perovskite FeO$_3$Sr by BLYP (remark: doubtful) => near-Fermi-level density of states (DOS, window half-width ≈ 0.4 eV) 0.236 states/eV per atom, spin polarization near the Fermi level -26.14 %
Ti2FeIr2CuAl2 [P-4m2] by r²SCAN => near-Fermi-level density of states (DOS, window half-width ≈ 0.4 eV) 0.397 states/eV per atom
BaSrIn2P2 [Imma] by optB88-vdW => near-Fermi-level density of states (DOS, window half-width ≈ 0.4 eV) 0.308 states/eV per atom
full-Heusler AlMn$_2$Ti by r2SCAN-L (remark: doubtful) => near-Fermi-level density of states (DOS, window half-width ≈ 0.4 eV) 0.597 states/eV per atom, spin polarization near the Fermi level -77.72 %, largest single-site spin moment (m$_{max}$) 1.912 Bohr magnetons
AgZn2Ga [P4/mmm], Al substituting for Zn, 1 in 16 by PBEsol (remark: doubtful: the k-mesh, or the interpolation on it, may be too coarse) => near-Fermi-level density of states (DOS, window half-width ≈ 0.4 eV) 0.273 states/eV per atom
CuMnZn$_6$ [#123] by PBEsol => near-Fermi-level density of states (DOS, window half-width ≈ 0.4 eV) 0.379 states/eV per atom, spin polarization near the Fermi level -27.07 %, largest single-site spin moment (m$_{max}$) 2.994 Bohr magnetons
Pt$_5$V$_3$ [#38] by PBEsol => near-Fermi-level density of states (DOS, window half-width ≈ 0.4 eV) 0.976 states/eV per atom
Ag$_3$S$_3$Te [#11], neutral S vacancy defect (VS) (site 1 of 3), cell size N$_{atoms}$ = 28 by r²SCAN => near-Fermi-level density of states (DOS, window half-width ≈ 0.4 eV) 0.314 states/eV per atom
MgLaCoAl2 [P4/mmm], neutral Al-on-La antisite, 30-atom cell by LDA => near-Fermi-level density of states (DOS, window half-width ≈ 0.4 eV) 0.526 states/eV per atom
Ga$_3$PdPt$_4$Sr$_2$ [#115] by HSE06 => near-Fermi-level density of states (DOS, window half-width ≈ 0.4 eV) 0.357 states/eV per atom
cubic Al$_3$Ti, Fe-for-Ti substitution (FeTi), 1 of 8 replaced by HSE06 => near-Fermi-level density of states (DOS, window half-width ≈ 0.4 eV) 0.410 states/eV per atom, spin polarization near the Fermi level -7.13 %, total magnetization of the cell 4.209 Bohr magnetons, largest single-site spin moment (m$_{max}$) 3.026 Bohr magnetons
PtAg5 [P4/mmm], neutral Ag vacancy (site 2 of 3), 24-atom cell by HSE12s => near-Fermi-level density of states (DOS, window half-width ≈ 0.4 eV) 0.274 states/eV per atom
C$_2$TaTi [#141], O-for-C substitution (OC), 1 of 16 replaced by r2SCAN-L => near-Fermi-level density of states (DOS, window half-width ≈ 0.4 eV) 0.281 states/eV per atom
MoIr3 [P63/mmc], Zn substituting for Ir, 1 in 18 by PBEsol => near-Fermi-level density of states (DOS, window half-width ≈ 0.4 eV) 0.646 states/eV per atom
N$_8$TaY$_3$Zr$_3$ [#166], Hf-for-Zr substitution (HfZr), 1 of 12 replaced by PBEsol => near-Fermi-level density of states (DOS, window half-width ≈ 0.4 eV) 0.178 states/eV per atom
PdScY [#157], In-for-Sc substitution (InSc), 1 of 9 replaced by r2SCAN+SOC => near-Fermi-level density of states (DOS, window half-width ≈ 0.4 eV) 0.909 states/eV per atom
Mg5GaSn [P4/mmm], neutral Mg vacancy (14-fold site), 28-atom cell by optB88-vdW => near-Fermi-level density of states (DOS, window half-width ≈ 0.4 eV) 0.277 states/eV per atom
HgSb$_2$ [#164], neutral Hg vacancy defect (VHg), cell size N$_{atoms}$ = 27 by PBEsol (remark: doubtful) => near-Fermi-level density of states (DOS, window half-width ≈ 0.4 eV) 0.367 states/eV per atom
GaMgPt$_2$ [#139], neutral Mg vacancy defect (VMg), cell size N$_{atoms}$ = 32 by optB88-vdW => near-Fermi-level density of states (DOS, window half-width ≈ 0.4 eV) 0.230 states/eV per atom
Mo$_3$NbS$_4$Se$_4$ [#187], Cl-for-Se substitution (ClSe) (next to 3 Nb), 1 of 16 replaced by HSEsol => near-Fermi-level density of states (DOS, window half-width ≈ 0.4 eV) 0.123 states/eV per atom
Ca$_2$Pt$_6$Si$_3$ [#157], neutral Pt vacancy defect (VPt) (10-fold site), cell size N$_{atoms}$ = 33 by PBEsol => near-Fermi-level density of states (DOS, window half-width ≈ 0.4 eV) 0.405 states/eV per atom
HfN$_5$Ti$_5$ [#12], Zr-for-Ti substitution (ZrTi) (site 1 of 3), 6.67% Zr-doped by HSE06 => near-Fermi-level density of states (DOS, window half-width ≈ 0.4 eV) 0.357 states/eV per atom
Y3AlO [R-3m] by LDA => near-Fermi-level density of states (DOS, window half-width ≈ 0.4 eV) 0.586 states/eV per atom
VNi4Al [C2/m] by optB88-vdW => near-Fermi-level density of states (DOS, window half-width ≈ 0.4 eV) 0.837 states/eV per atom
Ga$_3$N$_2$P [#156], In-for-Ga substitution (InGa) (next to 1 N), 1 of 12 replaced by PBEsol => near-Fermi-level density of states (DOS, window half-width ≈ 0.4 eV) 0.096 states/eV per atom
Al$_4$CoIr$_2$Ru$_5$Ti$_4$ [#107], dopants on nearby sites by r2SCAN+SOC => near-Fermi-level density of states (DOS, window half-width ≈ 0.4 eV) 0.247 states/eV per atom
CrRh$_{10}$V [#8] by PBEsol => near-Fermi-level density of states (DOS, window half-width ≈ 0.4 eV) 1.126 states/eV per atom, energy relative to the composition-weighted average of CrRh$_5$ and VRh$_5$ in their P$\bar{6}$2m forms -2.020 meV/atom
BaLa8Ir4 [C2/m] by HSE06 => near-Fermi-level density of states (DOS, window half-width ≈ 0.4 eV) 0.723 states/eV per atom
CoMoNb$_2$ [#225] by r²SCAN => near-Fermi-level density of states (DOS, window half-width ≈ 0.4 eV) 0.630 states/eV per atom, spin polarization near the Fermi level 33.55 %, largest single-site spin moment (m$_{max}$) 1.491 Bohr magnetons
Ge$_6$Y$_5$ [#65], Ga-for-Ge substitution (GaGe) (9-fold site), 8.33% Ga-doped by HISS (remark: doubtful: the cells may differ in a second way, such as a distortion that only some of them made, so their differences needn't come from the stated change) => near-Fermi-level density of states (DOS, window half-width ≈ 0.4 eV) 0.327 states/eV per atom
Ca3Mg4Sc [P4/mmm], Eu substituting for Ca (next to 5 Ca, 8 Mg and 1 Sc), 1 in 12 by PBEsol => near-Fermi-level density of states (DOS, window half-width ≈ 0.4 eV) 1.064 states/eV per atom, spin polarization near the Fermi level 13.47 %, total magnetization of the cell 6.971 Bohr magnetons, largest single-site spin moment (m$_{max}$) 6.948 Bohr magnetons
Cu$_5$Mo [#167], neutral Cu vacancy defect (VCu) (next to 9 Cu and 3 Mo), cell size N$_{atoms}$ = 36 by r²SCAN => near-Fermi-level density of states (DOS, window half-width ≈ 0.4 eV) 0.766 states/eV per atom